Simulation summary

Q: What does harmonic transition-state theory on RPBE//rev-vdW-DF2 give for Ru(PF3)5* dissociation into Ru(PF3)4* and PF3* on O-precovered Ru(0001) (7.5 O/nm²) (simulation cell of 1.59 nm² in the surface plane)?
A: The log10(reaction probability per collision from the gas) at 300 °C, site blocking by the layer ignored is -27.7.

Task: estimate the harmonic transition-state theory on RPBE//rev-vdW-DF2 result for CO2* → CO* + O* on the Si-terminated TaSi2(10-12) surface.
Answer: common logarithm of the reaction probability per molecule striking the surface from the gas at 300 °C -7.1

Task: estimate the harmonic transition-state theory on RPBE//rev-vdW-DF2 result for the reaction Mo(CH2CHCH2)Cp(CO)2* → Mo(CH2CHCH)Cp(CO)2* + H* on Mo(110) precovered with 11.4 H per nm² (simulation cell of 1.75 nm² in the surface plane) (remark: may be too fast, as any rise to the separated fragments isn't counted).
Answer: log10(reaction probability per collision from the gas) at 300 °C, site blocking by the layer ignored -6.8

Task: estimate the harmonic transition-state theory on RPBE//rev-vdW-DF2 result for the reaction Rh(acac)(cod)* → Rh(cyclo[CH2CH2CHCHCH2CHCHCH])(acac)* + H* on Rh(111) precovered with 3.8 NH per nm² (1.57 nm² cell, acac: acetylacetonate, cod: 1,5-cyclooctadiene) (remark: any barrier to entering the layer is left out; may be too fast, as any rise to the separated fragments isn't counted).
Answer: log10(reaction probability per collision from the gas) at 300 °C, site blocking by the layer ignored -30.1